Calculated properties

formula, symmetry, case, functional, remark, result
hexagonal gallium(III) nitride, -, "substitutional Si on the N site, each chemical potential set to the energy per atom of the pure element", rev-vdW-DF2 with HSE06 band edges, not checked against measurements, formation energy for EF in the middle of the band gap 5.90 eV; q minimizing the formation energy E_f(q) at EF = Eg/2 above the VBM 0.00 e
2H-tungsten disulphide, No. 194, B interstitial, DD-RSH-CAM, a lower state may be missing; a charge may not be stable; this method missed its lab check on levels, ZPL of the conduction-band-to-defect transition (initial charge state 0) 1.07 eV; E_rel (e⁻ capture at q = 0) 0.05 eV; PL peak position for radiative electron capture by the 0 charge state 1.03 eV; PL band width W(300 K) for electron capture by the 0 state 0.12 eV
isolated neutral Be–Sr diatomic system, -, "zero of energy at infinitely separated atoms, lowest electronic state obtained", scalar-relativistic CCSD(T), not checked against measurements, pair potential V(r) at r = 0.35 Å 962.6 eV; pair potential V(r) at r = 0.4 Å 693.1 eV; pair potential V(r) at r = 0.45 Å 507.4 eV; pair potential V(r) at r = 0.5 Å 379.2 eV; pair potential V(r) at r = 0.6 Å 226.0 eV; pair potential V(r) at r = 0.7 Å 144.5 eV
amorphous In-Ga-Zn oxide (In:Ga:Zn = 5:1:3), -, "Zn atom (neighbours O at 1.89, 2.03 and 2.24 Å; nearest metal Zn at 2.93 Å; 1.79 Å from the defect) with the most spin in its sphere at an O vacancy (charge +1; the missing O was bonded to 3 In and 1 Zn; nearest metals Zn at 1.8 Å, In at 2.2 Å, In at 2.3 Å, In at 2.5 Å and In at 3.6 Å)", r2SCAN, not checked against measurements; a learned potential made the glass; it may ionize in a larger cell; the isotropic part lacks core polarization; this form is never the stable one in HSE06, ⁶⁷Zn Fermi contact coupling constant 386 MHz; principal value of A(⁶⁷Zn) with the smallest magnitude 377 MHz; ⁶⁷Zn hyperfine coupling Ayy (intermediate-magnitude principal value) 379 MHz; largest-magnitude principal value of the ⁶⁷Zn hyperfine tensor 402 MHz
"atomic O adsorbed on fluorinated α-Al2O3(0001), with 15.3 bridging F per nm²", -, "coverage 0.73 per nm², reacted: OF (with F from the surface, on Al)", ωB97M-V//r2SCAN+rVV10, not checked against measurements; other products may be lower, reactive adsorption energy E_ads vs. gas-phase adsorbate (more negative = stronger binding) -0.12 eV
gas-phase dissociative ionization e⁻ + WCl5(SMe2) → WCl4(SMe2)⁺ + Cl + 2 e⁻, -, -, PBE0-D3(BJ)//ωB97X-D3(BJ), not checked against measurements, thermochemical threshold Eth(0 K) 10.09 eV
an adatom of Sn on free-standing monolayer 2H-WSe2, -, -, rev-vdW-DF2, such values missed their lab check, double donor level (1+/2+) above Ev -0.48 eV; double donor level (1+/2+) below Ec 2.08 eV; charge-state transition energy E(+2/+1) on the absolute vacuum scale -5.79 eV; donor level (0/1+) above Ev 0.45 eV; donor ionization energy (0/1+) 1.15 eV; charge-state transition energy E(+1/0) on the absolute vacuum scale -4.87 eV
hydroxylated m-ZrO2(-111) slab carrying 4.5 bridging OH per nm², -, "reaction C4H9S* → C4H8 + S* + H* at a full inhibitor layer of butanethiol (bound by BuSH + OH* → C4H9S* + H2O; 3.0 per nm²), A = 1.33 nm² per cell", r2SCAN+rVV10, -, H–O separation at the saddle point for the bond that forms 1.01 Å; S–C separation at the saddle point for the bond that breaks 2.36 Å; C–H separation at the saddle point for the bond that breaks 1.87 Å; lower bound on the imaginary frequency of the transition state 292 cm-1
splitting of surface-bound CH2OH into surface-bound HCHO and one hydrogen adatom on the (001) face of beta-Mo2N terminated by molybdenum and nitrogen, -, -, rev-vdW-DF2, not checked against measurements; the program warned about an electronic state, ΔrE for separately adsorbed species -0.94 eV
molybdenum phosphide, No. 187, "unsupported 1.13-nm-thick nanosheet with (11-20) faces, made, [0001] transport, 7 ML slab, 300 K", PBEsol on rescaled r2SCAN geometries, not checked against measurements; functionals differ widely on its moments; very sensitive to the Fermi level, ballistic Landauer conductance per unit width at μ − EF = -0.2 eV 9.32 G₀/nm; ballistic Landauer conductance per unit width at μ − EF = -0.1 eV 7.78 G₀/nm; ballistic Landauer conductance per unit width at μ − EF = +0.1 eV 9.01 G₀/nm; ballistic Landauer conductance per unit width at μ − EF = +0.2 eV 9.43 G₀/nm
gaseous MoO2(Me-amd)⁺, -, "singlet, cation of: (N,N'-dimethylacetamidinato)dioxomolybdenum", ωB97X-D3(BJ), -, "Hirshfeld atomic charge of Mo 1.11 e; Hirshfeld charge per O atom -0.26 e; Hirshfeld charge on the N,N'-dimethylacetamidinato ligand 0.42 e"
an isolated pair of neutral Sr and Ta atoms, -, "lowest electronic state found, head-on collision, by centre-of-mass energy", scalar-relativistic LDA, "not checked against measurements; lacks spin-orbit coupling, which matters here", classical turning point at 1 eV 2.060 Å; classical turning point at 3 eV 1.914 Å; classical turning point at 10 eV 1.693 Å; classical turning point at 30 eV 1.458 Å; classical turning point at 100 eV 1.179 Å
zirconium mononitride, No. 225, "Ag diffusing by the vacancy mechanism, N-substitutional, in a pair with V_N, rich limits at Δμi = 0 or zero vacancy formation energy, whichever is reached first, without other compounds", PBEsol on r2SCAN geometries, the same calculation in r2SCAN missed its lab check; diffusion in real samples may be far faster, diffusion activation energy at the equilibrium vacancy concentration under Zr-rich conditions 3.26 eV; diffusion activation energy at the equilibrium vacancy concentration under N-rich conditions 6.23 eV
gaseous La(OMe)2, -, name: dimethoxolanthanum, binary-encounter-Bethe (BEB) theory on Hartree-Fock orbitals with an ωB97M-V threshold, not checked against measurements; Hartree-Fock's electronic state may differ from DFT's, total cross section for ionization by electron impact at 8 eV 2.42 Å²; total cross section for ionization by electron impact at 10 eV 3.38 Å²; total cross section for ionization by electron impact at 12 eV 4.17 Å²; total cross section for ionization by electron impact at 15 eV 5.58 Å²; total cross section for ionization by electron impact at 20 eV 8.07 Å²; total cross section for ionization by electron impact at 30 eV 11.5 Å²
isolated neutral P–W diatomic system, -, "zero of energy at infinitely separated atoms, lowest electronic state obtained", scalar-relativistic Hartree-Fock, not checked against measurements, pair potential V(r) at r = 0.6 Å 853.1 eV; pair potential V(r) at r = 0.7 Å 505.7 eV; pair potential V(r) at r = 0.8 Å 315.4 eV
amorphous SiO2 with 4.1 OH per nm², -, "C atom (in C4H10Al; bonded to 3 H and C; one of 2 alike) of reacted AlEt3 (split into C4H10Al (on O) and C2H5 (on Si)), coverage 0.69 per nm²", r2SCAN ΔSCF on r2SCAN+rVV10 geometries, "not checked against measurements; one small patch, and a learned potential made the glass; the surface is metastable, as it has a lower form; other products may be lower", carbon 1s core-electron binding energy shift (ΔCEBE) relative to the C site bonded to 3 H and one C in gaseous Al(C2H5)3 -0.43 eV; initial-state part of the C 1s shift (relative to C bonded to 3 H and C in gaseous AlEt3) 0.32 eV; final-state (screening) part of the C 1s shift (relative to C bonded to 3 H and C in gaseous AlEt3) -0.75 eV